First-principles data

## isolated neutral C–Bi atom pair, lowest-energy electronic solution found, head-on encounter, energy as ECM
scalar-relativistic CCSD(T) results
remark: not checked against measurements; lacks spin-orbit coupling, which matters here
minimum interatomic separation R_min in a collision at 1 eV: 1.567 angstrom
minimum interatomic separation R_min in a collision at 3 eV: 1.504 angstrom
minimum interatomic separation R_min in a collision at 10 eV: 1.365 angstrom
minimum interatomic separation R_min in a collision at 30 eV: 1.173 angstrom
minimum interatomic separation R_min in a collision at 100 eV: 0.915 angstrom

## alpha-aluminum oxide (R-3c, No. 167), C incorporated on the Al sublattice paired with C incorporated on the Al sublattice, charge-state-specific ground-state geometry
HSEsol results
remark: not checked against measurements
(3+/4+) transition level above the valence band: 0.02 eV
rate of change with pressure of ET − EV for the (+4/+3) level: -17 meV/GPa
∂(E_CBM − ε(+4/+3))/∂P: 67 meV/GPa

## TaN (P-6m2), WC-type structure, under a constant hydrostatic pressure of 4 GPa, in tension along [0001], other stresses relaxed, stress and strain counted from the hydrostatic state
PBEsol results
remark: past the first instability in r2SCAN
tensile Cauchy stress σ at a strain of 32.5%: 123.4 GPa
tensile Cauchy stress σ at a strain of 35%: 121.8 GPa
tensile Cauchy stress σ at a strain of 37.5%: 118.9 GPa

## hexagonal wurtzite ZnO(0001) surface hydroxylated with 5.6 bridge-bonded OH per nm², reaction O-H* + Sn(NMe2)4 → O-Sn(NMe2)3* + HNMe2 (first ligand exchange), lateral cell area of 1.08 nm²
r2SCAN+rVV10 results
remark: the polar slab has an unscreened field
d(Sn-O) of the new bond, product: 1.94 angstrom

## the gas-phase dissociative ionization e⁻ + CoCl2(NMe3) → CoCl2 + NMe3⁺ + 2 e⁻
B2GP-PLYP-D3(BJ)//ωB97X-D3(BJ) results
remark: not checked against measurements
Eth (thermochemical, 0 K): 9.07 eV

## loss of one H atom from adsorbed CH3N(C)CHCH2 to the Al/Co-terminated CoAl(110) surface, leaving CH3N(C)CHCH* and H*
rev-vdW-DF2 results
remark: not checked against measurements; the program warned about an electronic state
ΔE_rxn (species adsorbed separately): -0.86 eV

## a-Ta2O5 with an OH site density of 4.7 sites/nm², HfCl4 adsorbed on a full inhibitor layer of acetic acid (bound by AcOH + OH* → C2H3O2* + H2O; 3.9 per nm²), slab cell with a surface area of 1.27 nm²
transition-state theory on optB88-vdW//r2SCAN+rVV10 results
remark: not checked against measurements; one patch of a glass that a learned potential made; the slab has a lower form; with estimated vibrations
kB T² d ln k_des/dT for molecular desorption at 250 °C: 1.82 eV
log10(k_des/s⁻¹) for molecular desorption at 150 °C: -4.6
log10(k_des/s⁻¹) for molecular desorption at 250 °C: -0.5
log10(k_des/s⁻¹) for molecular desorption at 350 °C: 2.3

## gas-phase dissociative ionization e⁻ + SnH3(SiMe3) → SnH2(SiMe3)⁺ + H + 2 e⁻
B2GP-PLYP-D3(BJ)//ωB97X-D3(BJ) results
remark: not checked against measurements
Eth (thermochemical, 0 K): 9.62 eV

## wet-etch step in which HF and H3O⁺ in water jointly break the Ge-O bond of the GeO2 cluster model GeF3-OGe(OH)3, associative route in 1 M pre-associated etchant with 3 extra explicit solvent waters, an alternative to the lowest-lying route located
ωB97M-V/SMD//B3LYP-D4 results
remark: this method missed its lab check; rough, as a constrained structure stands in for a saddle
effective activation Gibbs energy at 25 °C (maximum rise above the lowest preceding minimum, reactants included): 40.6 kJ mol⁻¹

## amorphous phase of In-Ga-Zn-O with 2:1:2 cation stoichiometry, O atom (bonded to 2 In, 1 Ga and 1 Zn at 1.86 to 2.49 Å), quenched sample no. 3, free of defects
HSE06 on r2SCAN geometries results
remark: such values missed their lab check; a learned potential made the glass
¹⁷O QCC (C_Q): 3.16 MHz

## decomposition of adsorbed SiH4 to adsorbed SiH3 and adsorbed H on silicon-terminated C54 TiSi2(111) with 10.3 preadsorbed chlorine atoms per square nanometer, lateral cell area: 1.36 nm²
r2SCAN+rVV10//rev-vdW-DF2 results
remark: the same calculation in rev-vdW-DF2 missed its lab check on clean surfaces' barriers; the surface itself rearranges; the layer rearranges into a lower form than its reference; the layer has a lower arrangement that the search missed; counts from the reactant's rearranged layer; the top may be too high, as its layer is in a higher form than the reactant's; may include a further rebuilding of the surface
activation barrier relative to the adsorbed reactant: 0.94 eV

## a-TiO2 with an OH site density of 4.1 sites/nm², bis(ethylcyclopentadienyl)ruthenium adsorbed on a full inhibitor layer of pyridine (bound by pyridine + H* → C5H6N*; 1.4 per nm²), less one molecule per cell,, slab cell with a surface area of 1.46 nm²
r2SCAN+rVV10 results
remark: one patch of a glass that a learned potential made
shortest distance from the molecule's C to the surface's Ti: 3.22 angstrom
height of the precursor Ru atom above the topmost heavy atom of the undisturbed layer: 2.3 angstrom
net QTAIM (Bader) charge of the adsorbed species: 0.05 e